{"formula": "Ti2NiPd6", "sg": "Fmmm", "xc": "r2SCAN meta-GGA", "average Bader volume per Ti atom [Å^3]": 9.1, "average Bader volume per Ni atom [Å^3]": 11.9, "average Bader volume per Pd atom [Å^3]": 16.7}
{"formula": "NbNi5Ga4", "sg": "P4/mmm", "xc": "r2SCAN meta-GGA", "unscreened free-carrier plasma energy ħω_p [eV]": 6.12, "smallest eigenvalue of the unscreened plasma frequency tensor [eV]": 5.01, "lowest plasmon excitation energy [eV]": 18.24, "Q_LSP (−ε′/ε″) at 633 nm": 0.03, "solar absorptance of an opaque sample [%]": 39, "light transmittance τv of a 10 nm layer [%]": 35}